Calculated properties

Compound  Symmetry  Case  Functional  Result
NaPdIn4  Pmma, #51  -  r2SCAN  volume 23.3 Å³/atom
Ba3SbF4  P4/mmm, #123  -  r2SCAN+rVV10  width of the clear window above the lowest plasmon 1.83 eV; width of the hyperbolic range of photon energy 1.54 eV; chroma C* 20; lightness L* 30; redness a* 18; yellowness b* -9
RbOs2P2  I4/mmm, #139  -  r2SCAN+rVV10  density 8.38 g/cm³; energy above competing phases -2 meV/atom; cohesive energy 5.45 eV/atom; states at Fermi level 0.42 per eV per atom
Rb2PdAs2  Cmcm, #63  -  r2SCAN, of the electrons alone, at long wavelengths  birefringence 0.619; refractive index 2.625
SbTeBr  Pnma, #62  -  r2SCAN+rVV10  lowest optical vibration at Γ 21 cm⁻¹; highest vibration at Γ, with the longitudinal shift 180 cm⁻¹
CaMn2As2  P63/mmc, #194  -  r2SCAN  net magnetic moment 0.00 μB/atom
ordered In0.5Al0.5S  C2/c, #15  -  r2SCAN  net magnetic moment 0.00 μB/atom
ordered Ba0.5Sr0.5SbO3  R3, #146  -  TASK  calculated band gap 1.64 eV
LiCdBSe3  Cc, #9  -  an optimally tuned hybrid (PBE-based)  tuned share of exact exchange at short range 35.3 %; spread of the Wannier function that it's tuned on 2.42 Å²
HfCuSiAs  P4/nmm, #129  -  r2SCAN  phonon-limited resistivity at 300 K along the best direction 12.17 μΩ cm; ratio of the highest to the lowest resistivity by direction 4.20; phonon-limited resistivity at 77 K by Ziman's formula in r2SCAN 1.74 μΩ cm; rise of the phonon-limited resistivity with temperature at 300 K in r2SCAN 0.399 % per K; Drude lifetime of the electrons at 300 K in r2SCAN 23.7 fs; plasma energy in r2SCAN 3.55 eV
AgHg2Te2I  Cmc21, #36  -  r2SCAN  volume 35.9 Å³/atom
Th2RuN3  Immm, #71  -  r2SCAN  density 11.35 g/cm³; cohesive energy 6.86 eV/atom; states at Fermi level 0.256 per eV per atom
PtSeS  F-43m, #216  -  r2SCAN+rVV10  mean electron effective mass 0.35 m_e
Hf3Zr3IrAl2  P-62m, #189  -  r2SCAN  formation energy -0.52 eV/atom
Sc2AuSi2  I4/mmm, #139  -  r2SCAN  density 6.07 g/cm³; energy above competing phases 325 meV/atom; cohesive energy 4.66 eV/atom; states at Fermi level 0.71 per eV per atom
KNaRhH5  Cm, #8  -  r2SCAN  volume 13.3 Å³/atom
YCu2O4  I41/a, #88  -  r2SCAN+rVV10  density 6.18 g/cm³; energy above competing phases -54 meV/atom; cohesive energy 5.39 eV/atom
TaO(PO4)  Cc, #9  -  B3LYP  formation energy -2.80 eV/atom
As5Te7I  Cm  -  r2SCAN+D4  mean electron effective mass 0.23 m_e
NaIrP2O7  P-31c  at: M  r2SCAN, harmonic  lowest optical phonon at Γ (negative if imaginary) by r2SCAN -62 cm⁻¹; highest phonon at Γ without the LO shift by r2SCAN 1167 cm⁻¹; lowest phonon among the waves that double the cell (negative if imaginary) by r2SCAN -69 cm⁻¹; most imaginary phonon (negative, or 0 if there is none) by r2SCAN -69 cm⁻¹; top of the phonon spectrum by r2SCAN 1216 cm⁻¹; lowest phonon at M (negative if imaginary) by r2SCAN -69 cm⁻¹
KBiTi2O6  I4mm  -  r2SCAN with spin-orbit coupling  overall share of the conduction edge's spins on one axis in r2SCAN 50 %; valley splitting of the valence edge in r2SCAN 0.000 meV
LiDyTi2O6  Pmn21, #31  -  r2SCAN, for one domain at 0 K  size of the longitudinal piezoelectric coefficient d along c 4.6 pC/N
NaClO2  C2/c, #15  -  r2SCAN+rVV10  lowest optical vibration 82 cm⁻¹; highest vibration at Γ, with the longitudinal shift 906 cm⁻¹; total width of the hyperbolic ranges 226 cm⁻¹; lowest polar vibration 169 cm⁻¹
ThCoP  I41md, #109  -  r2SCAN  calculated band gap 0.00 eV
Ga2SnI2  I-4m2  -  r2SCAN+rVV10  formation energy -0.25 eV/atom
YThH6  Pm-3  -  PBE  formation energy -0.51 eV/atom
WS4  C2, #5  -  r2SCAN+D4, averaged at 300 K  mean hole mass 1.69 mₑ
KSr2Cu2I2  P-6m2  -  r2SCAN  formation energy -0.94 eV/atom
ScGaO3  P63cm, #185  -  r2SCAN  hole mass in the heaviest direction 4.20 mₑ; holes' distance to the next band at their edge 0.09 eV; electrons' least distance to the next band, among the states near their edge 0.87 eV; holes' least distance to the next band, among the states near their edge 0.00 eV; distance from the electrons' edge to the other spin's 0.00 eV; distance from the holes' edge to the other spin's 0.00 eV
SbClF2  Cm, #8  -  HSE06+D3  calculated band gap 5.56 eV
BaPdP  P63/mmc, #194  -  r2SCAN  net magnetic moment 0.00 μB/atom
AcBiO2Se  Amm2  -  r2SCAN  calculated band gap 1.74 eV